First-principles data

Within r²SCAN, Tm3Lu (P63/mmc) (remark: 4f moments left out) is found to have a largest atomic moment of 0.33 μB, a magnetisation of 0.23 T, a size of the spin polarisation at Fermi level of 3 % and a lead of parallel spins over the best other order of 8 meV per magnetic atom.
TiSn2O6 (Pbcn) (no spin) was studied in r²SCAN, where its density equals 6.23 g/cm³ and its cohesive energy equals 5.47 eV/atom.
SrGa<sub>2</sub>Ge<sub>2</sub>O<sub>8</sub> (P2<sub>1</sub>/c, no. 14) was studied in r2SCAN+rVV10, where its density equals 4.40 g/cm³, its energy above competing phases equals 12 meV/atom and its cohesive energy equals 5.24 eV/atom.
FeTh<sub>2</sub>N<sub>3</sub> (Immm, no. 71) was studied in r²SCAN, where its net moment equals 0.00 μB per atom.
Within r²SCAN, Mn<sub>3</sub>RhAs<sub>4</sub> (P2/m, no. 10) is found to have an energy of formation of -0.43 eV per atom.
Within r²SCAN, GdNi2B2 (I4/mmm) is found to have a bulk modulus of 137 GPa.
Within r2SCAN+U, Ni2FeO2(BO3) (Pbam) is found to have a net moment of 0.33 μB per atom.
Within r2SCAN+U, MnSn(BO3)2 (R-3) is found to have an energy of formation of -2.38 eV per atom.